DFT results

| crystal | symmetry | functional | result |
|---|---|---|---|
| Mg₃NbSbO₈ | No. 160 | GGA-PBEsol | static dielectric constant 9.5 |
| AgAlSTe | Cc | GGA-PBEsol | volume 24.9 Å³ per atom |